r²SCAN predicts that a Ga atom (neighbours O at 1.74, 1.76 and 1.78 Å; nearest metal Ga at 3.07 Å; 2.49 Å from the defect) at an O vacancy (charge +2; the missing O was bonded to 1 In, 1 Ga and 1 Zn; nearest metals Zn at 2.2 Å, Ga at 2.5 Å, In at 2.7 Å, Ga at 3.2 Å and In at 3.4 Å) in a-InGaZnO4 obtained at a quenching rate of 3 K ps⁻¹ (remark: not checked against measurements; a learned potential made the glass; without the cell's charged background, about 0.2 eV higher per unit of positive charge; with the core hole its sign may differ) has a ΔEB(Ga 1s, initial state) with respect to the pristine-film Ga average of 0.94 eV and a ΔEB(Ga 1s, initial state) with respect to the same site in the defect-free cell of 1.44 eV.